First-principles data

| Compound | Symmetry | Theory | Result |
|---|---|---|---|
| LuBi3O4Cl4 | Amm2 | r²SCAN+rVV10 | calculated E_g^dir 3.25 eV; calculated band gap in the presence of spin-orbit coupling 2.80 eV |
| orthorhombic Cs2FeVS4 | Fddd | DFT-HSE06 | calculated E_g^dir 2.13 eV |
| hexagonal W3MoTe2Se6 | P-6m2 | GW (G₀W₀@r²SCAN) | calculated E_g^dir 1.12 eV; quasiparticle weight at the valence band maximum 0.74; quasiparticle renormalization factor Z at the CBM 0.76; calculated band gap in the presence of spin-orbit coupling 0.98 eV; calculated min. direct gap (incl. SOC) 0.98 eV |
| monoclinic Tl2Cd2UO6 | C2/m | DFT-HSE06 | calculated E_g^dir 2.80 eV; calculated band gap in the presence of spin-orbit coupling 2.61 eV; calculated min. direct gap (incl. SOC) 2.68 eV |
| monoclinic Pb5Cu2Cl12 | C2/m | r²SCAN+rVV10 | calculated E_g^dir 1.73 eV; calculated band gap in the presence of spin-orbit coupling 0.97 eV |
| monoclinic BiHgSbS4 | C2/m | DFT-HSE06 | calculated E_g^dir 1.68 eV; calculated band gap in the presence of spin-orbit coupling 1.44 eV; calculated min. direct gap (incl. SOC) 1.44 eV |
| trigonal RbNaTeCl6 | P312 | DFT-HSE06 | calculated E_g^dir 3.91 eV; calculated band gap in the presence of spin-orbit coupling 3.50 eV; calculated min. direct gap (incl. SOC) 3.54 eV |
| monoclinic Ba3Se2Br2 | C2/m | r²SCAN+rVV10 | calculated E_g^dir 3.14 eV |
| tetragonal BiFeO4 | I4_1md | DFT-HSE06 | calculated E_g^dir 1.19 eV |
| tetragonal CeTaO4 | I4_1/a | r²SCAN+U | calculated E_g^dir 1.85 eV; calculated band gap in the presence of spin-orbit coupling 1.74 eV |
| Rb2LiTiBr6 | C2/m | DFT-HSE06 | calculated E_g^dir 2.40 eV |
| Sr5OS4 | I4 | DFT-HSE06 | calculated E_g^dir 3.93 eV; calculated band gap in the presence of spin-orbit coupling 3.62 eV |